According to r2SCAN+rVV10, CsGdTeS [P-6m2, hexagonal] has an in-plane (ab) electron effective mass of 0.53 mₑ and a c-axis electron effective mass of 0.85 mₑ. According to r2SCAN meta-GGA, K3Ag3ZnF8 [R-3m, rhombohedral] has an in-plane (ab) electron effective mass of 0.56 mₑ and a c-axis electron effective mass of 0.70 mₑ. According to r2SCAN+rVV10, Ti(HAsO4)2·H2O [P21/c] has an electron mass parallel to the b-axis of 2.5 mₑ and an effective electron mass in the a direction of 2.5 mₑ. At the r2SCAN+rVV10 level, ilmenite-type TlSbO3 shows an in-plane (ab) electron effective mass of 2.4 mₑ and a c-axis electron effective mass of 1.1 mₑ. At the r2SCAN meta-GGA level, AuSbO4 [C2/c, monoclinic] shows an electron effective mass along an axis tilted 5 degrees from [101] of 2.6 mₑ, an electron effective mass along an axis tilted 12 degrees from [10−1] of 7.1 mₑ and an electron mass parallel to the b-axis of 9.7 mₑ. At the r2SCAN meta-GGA level, Mg2PaN3 [Immm, orthorhombic] shows an effective electron mass in the a direction of 1.2 mₑ, an electron mass parallel to the b-axis of 3.0 mₑ and a c-axis electron effective mass of 3.3 mₑ. According to r2SCAN meta-GGA, Rb2NaZrOF5 [I4mm, tetragonal] has an in-plane (ab) electron effective mass of 9.4 mₑ and a c-axis electron effective mass of 22 mₑ. At the r2SCAN+rVV10 level, PrFe(CN)6·4H2O [Cmcm, orthorhombic] shows an effective electron mass in the a direction of 2.8 mₑ and an electron mass parallel to the b-axis of 11 mₑ. At the r2SCAN meta-GGA level, LiPrO2 [P21/c, monoclinic] shows a me* at 5° from a of 0.75 mₑ, an electron effective mass at 5° from c* of 1.4 mₑ and an electron mass parallel to the b-axis of 6.1 mₑ. According to r2SCAN meta-GGA, NaNb10O18 [P21/c] has an electron effective mass along an axis tilted 3 degrees from [101] of 0.85 mₑ, an electron effective mass along an axis tilted 14 degrees from [10−1] of 1.4 mₑ and an electron mass parallel to the b-axis of 1.5 mₑ. At the r2SCAN meta-GGA level, NpO2Cl2 [Pnma, orthorhombic] shows an electron mass parallel to the b-axis of 4.7 mₑ. At the r2SCAN meta-GGA level, InAs3O9 [Cc, monoclinic] shows an electron mass parallel to the b-axis of 0.47 mₑ, a me* at 14° from a of 0.48 mₑ and an electron effective mass at 14° from c* of 0.51 mₑ. According to r2SCAN+rVV10, KSr2AcS4 [P2/m] has an electron effective mass along [101] of 0.36 mₑ, an electron mass parallel to the b-axis of 0.36 mₑ and an electron effective mass along [10−1] of 2.8 mₑ. According to r2SCAN+rVV10, Tl3SeI [P63/mmc] has an in-plane (ab) electron effective mass of 0.20 mₑ and a c-axis electron effective mass of 0.30 mₑ. At the r2SCAN meta-GGA level, SrReO4F [C2/m, monoclinic] shows an electron effective mass along an axis tilted 14 degrees from [10−1] of 2.6 mₑ, an electron mass parallel to the b-axis of 3.0 mₑ and an electron effective mass along an axis tilted 4 degrees from [101] of 3.0 mₑ. At the r2SCAN meta-GGA level, YZnPO [P4/nmm, tetragonal] shows an in-plane (ab) electron effective mass of 0.24 mₑ and a c-axis electron effective mass of 1.1 mₑ.